Mn2PtNi9 (Cmmm) was studied in r²SCAN, where its calculated band gap equals 0.00 eV.
Within HSE, the (11-20) face of InBi (indium bismuthide) (P-6m2) (12.0 Å thick) is found to have a calculated band gap of 0.00 eV.